the reaction Rh(acac)3* → Rh(CH3C(O)CHC(CH2)O)(acac)2* + H* on Rh(211) precovered with 11.2 B per nm², 1.78 nm² cell, acac: acetylacetonate by r2SCAN+rVV10//rev-vdW-DF2 (remark: the same calculation in rev-vdW-DF2 missed its lab check on clean surfaces' barriers; the surface itself rearranges; the slab's lower magnetic state isn't used) -> activation barrier relative to the adsorbed reactant 0.83 eV